| formula | case | theory | remark | result |
|---|---|---|---|---|
| Ta(NtBu)(NEt2)3 adsorbed on 4H-SiC(0001), with one OH on each top Si atom | associative (non-dissociative) adsorption at 0.56 nm⁻² | r2SCAN+rVV10 | an idealized termination | substrate deformation energy E$_{def}$,sub 0.02 eV; deformation energy of the adsorbate 0.05 eV; adsorbate-slab interaction energy, excluding deformation energies -1.04 eV; E$_{ads}$,nl (nonlocal dispersion part of the adsorption energy) -0.81 eV |
| adsorbed acetic acid on the bare (0001) surface of cobalt | associative (non-dissociative) adsorption at 1.19 nm⁻² | r2SCAN+rVV10 | - | substrate deformation energy E$_{def}$,sub 0.10 eV; deformation energy of the adsorbate 0.17 eV; adsorbate-slab interaction energy, excluding deformation energies -1.15 eV; E$_{ads}$,nl (nonlocal dispersion part of the adsorption energy) -0.32 eV |
| SF4 adsorbed on Si(100)-(2×1), with one H on each dimer atom | coverage 0.85 per nm², intact | r2SCAN+rVV10 | at best metastable, as a reacted form is lower in r2SCAN+rVV10 | substrate deformation energy E$_{def}$,sub 0.01 eV; deformation energy of the adsorbate 0.01 eV; adsorbate-slab interaction energy, excluding deformation energies -0.31 eV; E$_{ads}$,nl (nonlocal dispersion part of the adsorption energy) -0.19 eV; change in zero-point vibrational energy on adsorption 0.01 eV; highest harmonic wavenumber of the adsorbate 844 cm⁻¹ |
| trimethyl(pyrrolidino)silane adsorbed on amorphous SiO2 with 2.1 OSiMe3 and 2.1 OH per nm² | associative (non-dissociative) adsorption at 0.69 nm⁻² | r2SCAN+rVV10 | one small patch, and a learned potential made the glass; the surface is metastable, as it has a lower form | substrate deformation energy E$_{def}$,sub 0.08 eV; deformation energy of the adsorbate 0.02 eV; adsorbate-slab interaction energy, excluding deformation energies -0.79 eV; E$_{ads}$,nl (nonlocal dispersion part of the adsorption energy) -0.59 eV |
| ZrCl$_4$ on clean α-MoO$_3$(010) | associative (non-dissociative) adsorption at 0.77 nm⁻² | r2SCAN+rVV10 | - | substrate deformation energy E$_{def}$,sub 0.07 eV; deformation energy of the adsorbate 0.18 eV; adsorbate-slab interaction energy, excluding deformation energies -0.87 eV; E$_{ads}$,nl (nonlocal dispersion part of the adsorption energy) -0.38 eV; change in zero-point vibrational energy on adsorption 0.02 eV; highest harmonic wavenumber of the adsorbate 405 cm⁻¹ |
| AlMeCl2 adsorbed on amorphous Al2O3 with 7.2 OH per nm² | coverage 0.90 per nm², intact | r2SCAN+rVV10 | one small patch, and a learned potential made the glass; the surface is metastable, as it has a lower form | substrate deformation energy E$_{def}$,sub 0.67 eV; deformation energy of the adsorbate 0.59 eV; adsorbate-slab interaction energy, excluding deformation energies -3.74 eV; E$_{ads}$,nl (nonlocal dispersion part of the adsorption energy) -0.31 eV |
| tricarbonyl(2,3-dimethylbutadiene)ruthenium adsorbed on bare RuO2(110) | associative (non-dissociative) adsorption at 0.85 nm⁻² | r2SCAN+rVV10 | the slab's magnetism is unchecked; the slab's magnetism is probably much exaggerated | substrate deformation energy E$_{def}$,sub 2.65 eV; deformation energy of the adsorbate 5.64 eV; adsorbate-slab interaction energy, excluding deformation energies -10.84 eV; E$_{ads}$,nl (nonlocal dispersion part of the adsorption energy) -0.77 eV |
| aniline adsorbed on hydroxylated monoclinic HfO2(-111), with 2.3 terminal OH, 2.3 bridging OH and 2.3 H2O per nm² | associative (non-dissociative) adsorption at 0.76 nm⁻² | r2SCAN+rVV10 | - | substrate deformation energy E$_{def}$,sub 0.26 eV; deformation energy of the adsorbate 0.04 eV; adsorbate-slab interaction energy, excluding deformation energies -1.64 eV; E$_{ads}$,nl (nonlocal dispersion part of the adsorption energy) -0.45 eV |
| atomic F adsorbed on diamond(111), with one H on each top C atom | at an adsorbate coverage of 1.14 per square nanometre | r2SCAN+rVV10 | the gap nearly closes, so it's sensitive to the cell and method; at best metastable, as a reacted form is lower in r2SCAN+rVV10 | substrate deformation energy E$_{def}$,sub 0.04 eV; adsorbate-slab interaction energy, excluding deformation energies -1.59 eV; E$_{ads}$,nl (nonlocal dispersion part of the adsorption energy) -0.05 eV; change in zero-point vibrational energy on adsorption 0.01 eV; highest harmonic wavenumber of the adsorbate 177 cm⁻¹ |
| F(ads) on bare Pt(111), atomic adsorption | at an adsorbate coverage of 0.94 per square nanometre | r2SCAN+rVV10 | the program warned about an electronic state | substrate deformation energy E$_{def}$,sub 0.04 eV; adsorbate-slab interaction energy, excluding deformation energies -3.00 eV; E$_{ads}$,nl (nonlocal dispersion part of the adsorption energy) -0.08 eV; change in zero-point vibrational energy on adsorption 0.04 eV; highest harmonic wavenumber of the adsorbate 514 cm⁻¹ |
| NH/Ir(111), clean surface | associative (non-dissociative) adsorption at 0.98 nm⁻² | r2SCAN+rVV10 | - | substrate deformation energy E$_{def}$,sub 0.26 eV; deformation energy of the adsorbate 0.02 eV; adsorbate-slab interaction energy, excluding deformation energies -4.87 eV; E$_{ads}$,nl (nonlocal dispersion part of the adsorption energy) -0.16 eV; change in zero-point vibrational energy on adsorption 0.20 eV; highest harmonic wavenumber of the adsorbate 3490 cm⁻¹ |
| ZrCp(NMe2)3 adsorbed on bare cubic TaN(100), distorted | associative (non-dissociative) adsorption at 0.65 nm⁻² | r2SCAN+rVV10 | the thin slab distorts; the surface is metastable, as it has a lower form | substrate deformation energy E$_{def}$,sub 0.83 eV; deformation energy of the adsorbate 2.79 eV; adsorbate-slab interaction energy, excluding deformation energies -7.53 eV; E$_{ads}$,nl (nonlocal dispersion part of the adsorption energy) -1.36 eV |
| HI/Mo(110), clean surface | associative (non-dissociative) adsorption at 0.89 nm⁻² | r2SCAN+rVV10 | at best metastable, as a reacted form is lower in r2SCAN+rVV10 | substrate deformation energy E$_{def}$,sub 0.07 eV; deformation energy of the adsorbate 0.07 eV; adsorbate-slab interaction energy, excluding deformation energies -1.15 eV; E$_{ads}$,nl (nonlocal dispersion part of the adsorption energy) -0.29 eV; change in zero-point vibrational energy on adsorption 0.02 eV; highest harmonic wavenumber of the adsorbate 1672 cm⁻¹ |
| Ta(NMe2)5 adsorbed on bare Ge(100), with buckled dimers (p(2×2)) | associative (non-dissociative) adsorption at 0.78 nm⁻² | r2SCAN+rVV10 | partly dissociated, with a bond stretched by over 18%; at best metastable, as a reacted form is lower in r2SCAN+rVV10 | substrate deformation energy E$_{def}$,sub 0.44 eV; deformation energy of the adsorbate 1.34 eV; adsorbate-slab interaction energy, excluding deformation energies -3.26 eV; E$_{ads}$,nl (nonlocal dispersion part of the adsorption energy) -0.75 eV |
| SiH4 adsorbed on β-Si3N4(0001) with 6.0 Si-H and 6.0 NH per nm² | coverage 0.67 per nm², intact | r2SCAN+rVV10 | - | substrate deformation energy E$_{def}$,sub 0.00 eV; deformation energy of the adsorbate 0.00 eV; adsorbate-slab interaction energy, excluding deformation energies -0.22 eV; E$_{ads}$,nl (nonlocal dispersion part of the adsorption energy) -0.14 eV; change in zero-point vibrational energy on adsorption 0.03 eV; highest harmonic wavenumber of the adsorbate 2245 cm⁻¹ |
| HI/W(110), clean surface | associative (non-dissociative) adsorption at 0.88 nm⁻² | r2SCAN+rVV10 | at best metastable, as a reacted form is lower in r2SCAN+rVV10 | substrate deformation energy E$_{def}$,sub 0.07 eV; deformation energy of the adsorbate 0.07 eV; adsorbate-slab interaction energy, excluding deformation energies -1.12 eV; E$_{ads}$,nl (nonlocal dispersion part of the adsorption energy) -0.31 eV; change in zero-point vibrational energy on adsorption 0.03 eV; highest harmonic wavenumber of the adsorbate 1686 cm⁻¹ |
| ZrCl$_4$ on AlN(0001) with the top Al atoms 75% NH$_2$- and 25% NH$_3$-covered | associative (non-dissociative) adsorption at 1.00 nm⁻² | r2SCAN+rVV10 | the slab has an unscreened polarization field | substrate deformation energy E$_{def}$,sub 2.99 eV; deformation energy of the adsorbate 3.37 eV; adsorbate-slab interaction energy, excluding deformation energies -8.15 eV; E$_{ads}$,nl (nonlocal dispersion part of the adsorption energy) -0.57 eV; change in zero-point vibrational energy on adsorption 0.03 eV; highest harmonic wavenumber of the adsorbate 311 cm⁻¹ |
| EtOH adsorbed on hydroxylated bixbyite In2O3(111), with 3.4 bridging OH per nm² | associative (non-dissociative) adsorption at 0.56 nm⁻² | r2SCAN+rVV10 | - | substrate deformation energy E$_{def}$,sub 0.22 eV; deformation energy of the adsorbate 0.11 eV; adsorbate-slab interaction energy, excluding deformation energies -1.63 eV; E$_{ads}$,nl (nonlocal dispersion part of the adsorption energy) -0.27 eV |
| adsorbed BCl$_3$ on the O-terminated TiN(111) surface, where O fully occupies the next N layer and every third O carries one H | associative (non-dissociative) adsorption at 1.08 nm⁻² | r2SCAN+rVV10 | an idealized termination | substrate deformation energy E$_{def}$,sub 0.85 eV; deformation energy of the adsorbate 2.32 eV; adsorbate-slab interaction energy, excluding deformation energies -4.50 eV; E$_{ads}$,nl (nonlocal dispersion part of the adsorption energy) -0.42 eV; change in zero-point vibrational energy on adsorption 0.03 eV; highest harmonic wavenumber of the adsorbate 858 cm⁻¹ |
| acetic acid adsorbed on chlorinated rutile TiO2(110), with 2.6 terminal Cl and 2.6 bridging Cl per nm² | coverage 0.87 per nm², intact | r2SCAN+rVV10 | - | substrate deformation energy E$_{def}$,sub 0.51 eV; deformation energy of the adsorbate 0.34 eV; adsorbate-slab interaction energy, excluding deformation energies -2.58 eV; E$_{ads}$,nl (nonlocal dispersion part of the adsorption energy) -0.40 eV |
| ZnEt2 adsorbed on fluorinated β-Ga2O3(010), with 2.9 terminal F and 8.7 bridging F per nm² | associative (non-dissociative) adsorption at 0.73 nm⁻² | r2SCAN+rVV10 | the surface is metastable, as it has a lower form; at best metastable, as a reacted form is lower in r2SCAN+rVV10; a bond of the surface opens | substrate deformation energy E$_{def}$,sub 1.50 eV; deformation energy of the adsorbate 1.51 eV; adsorbate-slab interaction energy, excluding deformation energies -4.62 eV; E$_{ads}$,nl (nonlocal dispersion part of the adsorption energy) -0.54 eV |
| Cr(CO)6 adsorbed on bare RuAl(110) | coverage 1.00 per nm², intact | r2SCAN+rVV10 | at best metastable, as a reacted form is lower in r2SCAN+rVV10 | substrate deformation energy E$_{def}$,sub 0.63 eV; deformation energy of the adsorbate 5.82 eV; adsorbate-slab interaction energy, excluding deformation energies -10.01 eV; E$_{ads}$,nl (nonlocal dispersion part of the adsorption energy) -0.94 eV |
| ZrCp(NMe2)3 adsorbed on hydroxylated bixbyite Y2O3(111), with 3.1 bridging OH per nm² | coverage 0.52 per nm², intact | r2SCAN+rVV10 | - | substrate deformation energy E$_{def}$,sub 0.87 eV; deformation energy of the adsorbate 1.77 eV; adsorbate-slab interaction energy, excluding deformation energies -4.58 eV; E$_{ads}$,nl (nonlocal dispersion part of the adsorption energy) -0.98 eV |
| HF adsorbed on Ru(0001) precovered with 1 ML H in fcc hollows | associative (non-dissociative) adsorption at 0.99 nm⁻² | r2SCAN+rVV10 | - | substrate deformation energy E$_{def}$,sub 0.00 eV; deformation energy of the adsorbate 0.01 eV; adsorbate-slab interaction energy, excluding deformation energies -0.18 eV; E$_{ads}$,nl (nonlocal dispersion part of the adsorption energy) -0.07 eV; change in zero-point vibrational energy on adsorption 0.01 eV; highest harmonic wavenumber of the adsorbate 3919 cm⁻¹ |